Crystal & Symmetry & Case & Functional & Result \\
\hline
Na2CdGeS4 & I-4 & - & PBEsol & lowest optical-branch frequency at the BZ center (negative for an imaginary mode) 65.49 cm-1; average high-frequency dielectric constant 4.620; directionally averaged long-wavelength refractive index 2.150; double refraction (n$_e$ − n$_o$) 0.022 \\
CdV2O6 & C2/m & - & PBEsol & lowest optical-branch frequency at the BZ center (negative for an imaginary mode) 98.95 cm-1; average high-frequency dielectric constant 4.660; directionally averaged long-wavelength refractive index 2.159 \\
In$_2$TlKCl$_4$ & P2/m, no. 10 & lattice parameters set to RbTlIn$_2$Cl$_4$ values & r²SCAN & lowest optical-branch frequency at the BZ center (negative for an imaginary mode) -47.15 cm-1; average high-frequency dielectric constant 3.777; directionally averaged long-wavelength refractive index 1.944 \\
TaO & R$\bar{3}$m, no. 166 & - & HISS & lowest optical-branch frequency at the BZ center (negative for an imaginary mode) 229.0 cm-1 \\